{"compound": "amorphous In-Ga-O with In:Ga = 2:1", "system": "In atom (bonded to 5 O; to 6 O without the defect; 3.93 Å from the defect) at an O vacancy holding two H (charge 0; as two H on metals; the missing O was bonded to 2 In and 2 Ga; nearest metals In at 1.9 Å, Ga at 2.1 Å, In at 2.1 Å, Ga at 2.9 Å and Ga at 3.4 Å)", "method": "LAK on r2SCAN geometries", "remark": "such values missed their lab check, which had only other elements; a learned potential made the glass; includes a lasting rearrangement of the glass", "C_Q(¹¹⁵In) [MHz]": 244}
{"compound": "amorphous In-Zn-O with In:Zn = 5:1", "system": "In atom (bonded to 6 O at 2.13 to 2.43 Å), quenched structure 7, no defects", "method": "LAK on r2SCAN geometries", "remark": "such values missed their lab check, which had only other elements; a learned potential made the glass", "C_Q(¹¹⁵In) [MHz]": 175}
{"compound": "amorphous In-Ga-O with In:Ga = 1:2", "system": "In atom (bonded to 5 O at 2.05 to 2.19 Å), quenched structure 3, no defects", "method": "LAK on r2SCAN geometries", "remark": "such values missed their lab check, which had only other elements; a learned potential made the glass", "C_Q(¹¹⁵In) [MHz]": 169}
{"compound": "amorphous In-Zn-O with In:Zn = 2:1", "system": "In atom (bonded to 5 O at 2.06 to 2.23 Å), quenched structure 7, no defects", "method": "LAK on r2SCAN geometries", "remark": "such values missed their lab check, which had only other elements; a learned potential made the glass", "C_Q(¹¹⁵In) [MHz]": -249}
{"compound": "amorphous In2O3", "system": "In atom (with a share of the trapped electrons; neighbours O at 2.09, 2.13, 2.27 and 2.29 Å; nearest metal In at 2.82 Å; 2.5 Å from the defect) at interstitial H (charge -1; as a hydroxyl; nearest metals In at 2.5 Å, In at 2.6 Å, In at 2.8 Å, In at 2.9 Å and In at 3.3 Å)", "method": "LAK on r2SCAN geometries", "remark": "such values missed their lab check, which had only other elements; a learned potential made the glass; it may ionize in a larger cell; metals trap two of the electrons, and in HSE06 such forms are almost never as stable as charge +1", "C_Q(¹¹⁵In) [MHz]": 158, "asymmetry parameter η of the electric field gradient tensor": 0.65}
{"compound": "amorphous In-Ga-Zn oxide (In:Ga:Zn = 2:1:3)", "system": "In atom (bonded to 6 O; 3.98 Å from the defect) at an O vacancy holding one H (charge +1; as H on metal; the missing O was bonded to 1 In, 1 Ga and 2 Zn; nearest metals Zn at 1.8 Å, Zn at 1.9 Å, In at 2.2 Å, Ga at 2.3 Å and Zn at 3.4 Å)", "method": "LAK on r2SCAN geometries", "remark": "such values missed their lab check, which had only other elements; a learned potential made the glass", "C_Q(¹¹⁵In) [MHz]": 215}
{"compound": "amorphous In-Ga-Zn oxide (In:Ga:Zn = 3:1:1)", "system": "In atom (bonded to 6 O; 2.67 Å from the defect) at interstitial H (charge -1; as a hydroxyl; nearest metals Ga at 2.5 Å, In at 2.7 Å, Ga at 2.7 Å, In at 2.9 Å and Ga at 3.1 Å)", "method": "HSE06 on r2SCAN geometries", "remark": "such values missed their lab check, which had only other elements; a learned potential made the glass; it may ionize in a larger cell; metals trap two of the electrons, and in HSE06 such forms are almost never as stable as charge +1; includes a lasting rearrangement of the glass", "C_Q(¹¹⁵In) [MHz]": 161}
{"compound": "amorphous In-Ga oxide (In:Ga = 1:1)", "system": "In atom (bonded to 5 O; to 6 O without the defect; 2.53 Å from the defect) at an O vacancy (charge +2; the missing O was bonded to 1 In and 2 Ga; nearest metals Ga at 1.8 Å, Ga at 2.3 Å, In at 2.5 Å, In at 3.1 Å and In at 3.4 Å)", "method": "LAK on r2SCAN geometries", "remark": "such values missed their lab check, which had only other elements; a learned potential made the glass", "C_Q(¹¹⁵In) [MHz]": 93}
{"compound": "amorphous mixed oxide of indium, gallium and zinc in the atomic proportions 2:1:2", "system": "In atom (bonded to 6 O; 3.75 Å from the defect) at an O vacancy (charge +2; the missing O was bonded to 2 In and 1 Ga; nearest metals Ga at 2.0 Å, In at 2.2 Å, In at 2.5 Å, Ga at 3.3 Å and Zn at 3.6 Å)", "method": "DFT (r2SCAN)", "remark": "such values missed their lab check, which had only other elements; a learned potential made the glass; includes a lasting rearrangement of the glass", "C_Q(¹¹⁵In) [MHz]": 93, "asymmetry parameter η of the electric field gradient tensor": 0.36}
{"compound": "amorphous In-Ga-O with In:Ga = 1:5", "system": "In atom (bonded to 6 O at 2.10 to 2.62 Å), quenched structure 5, no defects", "method": "r2SCAN with semicore states", "remark": "such values missed their lab check, which had only other elements; a learned potential made the glass", "C_Q(¹¹⁵In) [MHz]": 250}
{"compound": "amorphous In-Ga-O with In:Ga = 3:1", "system": "In atom (bonded to 6 O; 3.59 Å from the defect) at an O vacancy with one H 2.3 Å away (charge -1; as H on metal; the missing O was bonded to 4 In; the metals nearest to the vacant site are Ga at 1.6 Å, In at 2.2 Å, In at 2.3 Å, In at 2.6 Å and In at 3.7 Å)", "method": "HSE06 on r2SCAN geometries", "remark": "such values missed their lab check, which had only other elements; a learned potential made the glass; it may ionize in a larger cell; metals trap two of the electrons, and in HSE06 such forms are almost never as stable as charge +1", "C_Q(¹¹⁵In) [MHz]": 284}
{"compound": "amorphous mixed oxide of indium, gallium and zinc in the atomic proportions 2:3:1", "system": "In atom (bonded to 5 O; to 6 O without the defect; 2.33 Å from the defect) at an O vacancy (charge 0; the missing O was bonded to 1 In and 2 Ga; nearest metals Ga at 1.6 Å, Ga at 1.6 Å, In at 2.3 Å, Ga at 3.5 Å and Ga at 3.8 Å)", "method": "LAK on r2SCAN geometries", "remark": "such values missed their lab check, which had only other elements; a learned potential made the glass; the sign means little, as η is near 1", "C_Q(¹¹⁵In) [MHz]": 144}
{"compound": "amorphous In-Zn oxide (In:Zn = 1:2)", "system": "In atom (bonded to 6 O; 3.44 Å from the defect) at two interstitial H from a split H2 (charge 0; as one H on metal and a hydroxyl; the metals nearest to either H are Zn at 1.6 Å, Zn at 2.4 Å, Zn at 2.4 Å, Zn at 2.5 Å and In at 2.6 Å)", "method": "HSE06 on r2SCAN geometries", "remark": "such values missed their lab check, which had only other elements; a learned potential made the glass", "C_Q(¹¹⁵In) [MHz]": 188}
{"compound": "amorphous mixed oxide of indium, gallium and zinc in the atomic proportions 3:2:1", "system": "In atom (bonded to 6 O; 3.42 Å from the defect) at interstitial H (charge +1; as a hydroxyl; nearest metals Ga at 2.4 Å, In at 2.5 Å, In at 2.8 Å, In at 2.9 Å and In at 3.0 Å)", "method": "HSE06 on r2SCAN geometries", "remark": "such values missed their lab check, which had only other elements; a learned potential made the glass", "C_Q(¹¹⁵In) [MHz]": 193}
{"compound": "amorphous mixed oxide of indium, gallium and zinc in the atomic proportions 4:1:1", "system": "In atom (bonded to 4 O; to 5 O without the defect; 2.02 Å from the defect) at an O vacancy (charge 0; the missing O was bonded to 4 In; nearest metals In at 1.6 Å, In at 1.9 Å, In at 2.0 Å, In at 2.7 Å and In at 3.6 Å)", "method": "HSE06 on r2SCAN geometries", "remark": "such values missed their lab check, which had only other elements; a learned potential made the glass", "C_Q(¹¹⁵In) [MHz]": 173}
{"compound": "amorphous In-Zn-O with In:Zn = 1:3", "system": "In atom (bonded to 5 O; 3.67 Å from the defect) at an O vacancy holding two H (charge 0; as two H on metals; the missing O was bonded to 3 In and 1 Zn; nearest metals In at 1.7 Å, Zn at 2.3 Å, In at 2.4 Å, In at 2.7 Å and In at 3.6 Å)", "method": "LAK on r2SCAN geometries", "remark": "such values missed their lab check, which had only other elements; a learned potential made the glass", "C_Q(¹¹⁵In) [MHz]": 256}
{"compound": "amorphous mixed oxide of indium, gallium and zinc in the atomic proportions 5:1:6", "system": "In atom (bonded to 6 O; 3.99 Å from the defect) at an O vacancy with one H 3.3 Å away (charge -1; as H on metal; the missing O was bonded to 2 In and 2 Zn; the metals nearest to the vacant site are In at 1.6 Å, Zn at 1.8 Å, Zn at 2.0 Å, Zn at 2.3 Å and Zn at 3.6 Å)", "method": "HSE06 on r2SCAN geometries", "remark": "such values missed their lab check, which had only other elements; a learned potential made the glass; it may ionize in a larger cell; metals trap two of the electrons, and in HSE06 such forms are almost never as stable as charge +1", "C_Q(¹¹⁵In) [MHz]": 236}
{"compound": "amorphous In-Ga-Zn oxide (In:Ga:Zn = 10:1:1)", "system": "In atom (bonded to 6 O; 3.75 Å from the defect) at an O vacancy (charge +2; the missing O was bonded to 3 In and 1 Zn; nearest metals In at 2.0 Å, Zn at 2.2 Å, In at 2.2 Å, In at 2.9 Å and Zn at 3.1 Å)", "method": "LAK on r2SCAN geometries", "remark": "such values missed their lab check, which had only other elements; a learned potential made the glass; includes a lasting rearrangement of the glass", "C_Q(¹¹⁵In) [MHz]": -421}
{"compound": "amorphous mixed oxide of indium, gallium and zinc in the atomic proportions 1:4:1", "system": "In atom (bonded to 6 O; 2.81 Å from the defect) at interstitial H (charge +1; as a hydroxyl; nearest metals Ga at 2.4 Å, Zn at 2.5 Å, In at 2.6 Å, In at 2.8 Å and Zn at 3.4 Å)", "method": "DFT (r2SCAN)", "remark": "such values missed their lab check, which had only other elements; a learned potential made the glass; the sign means little, as η is near 1", "C_Q(¹¹⁵In) [MHz]": -160, "asymmetry parameter η of the electric field gradient tensor": 0.99}
{"compound": "amorphous In-Zn oxide (In:Zn = 1:1)", "system": "In atom (bonded to 6 O at 2.11 to 2.30 Å), defect-free, quenched sample 6", "method": "r2SCAN with semicore states", "remark": "such values missed their lab check, which had only other elements; a learned potential made the glass", "C_Q(¹¹⁵In) [MHz]": 220}
{"compound": "amorphous mixed oxide of indium, gallium and zinc in the atomic proportions 5:1:3", "system": "In atom (bonded to 6 O; 3.94 Å from the defect) at an O vacancy (charge 0; the missing O was bonded to 2 In and 2 Zn; nearest metals Zn at 1.5 Å, In at 1.9 Å, In at 2.0 Å, Zn at 2.9 Å and Zn at 3.5 Å)", "method": "LAK on r2SCAN geometries", "remark": "such values missed their lab check, which had only other elements; a learned potential made the glass; the structure isn't a minimum in HSE06", "C_Q(¹¹⁵In) [MHz]": -148}